Simulation summary

PBEsol gives F diffusion along the Σ11 (113)[1-10] symmetric tilt grain boundary in bcc W (remark: the same calculation in r2SCAN missed its lab check) a migration activation energy Em of the F interstitial along [1-10] of 0.67 eV and a migration activation energy Em of the F interstitial along [33-2] of 3.36 eV.